When a Pt interstitial (Pt$_{\mathrm{i}}$) in magnesium oxide is calculated with DD-RSH-CAM, the closest platinum–oxygen distance, charge state +2 is 1.93 Å, the closest platinum–oxygen distance, charge state +1 is 1.94 Å and the closest platinum–oxygen distance, charge state 0 is 1.95 Å.
When the etch step (*Si)2SiBr2 + HBr(g) → (*Si)SiBr3 + *SiH (HBr breaking the Si-Si back bond; once the site has reacted with 1 HBr) on (2×1)-reconstructed Si(100) carrying one Br on every dimer atom (simulation cell with a 1.18 nm² cross-section parallel to the surface) is calculated with transition-state theory on r2SCAN+rVV10 (remark: this method missed its lab check on barriers; a lower path may exist; includes the strain of a crowded layer), the log10 of the reaction rate per free site (s⁻¹) from the gas at 1 Torr and 25 °C is -25.3, the log10 of the reaction rate per free site (s⁻¹) from the gas at 1 Torr and 250 °C is -13.5, the log10 of the reaction rate per free site (s⁻¹) from the gas at 1 Torr and 600 °C is -7.1, the log10 of the surface reaction rate constant in s⁻¹ at 25 °C, from the adsorbed state is -19.7 and the log10 of the surface reaction rate constant in s⁻¹ at 250 °C, from the adsorbed state is -6.5.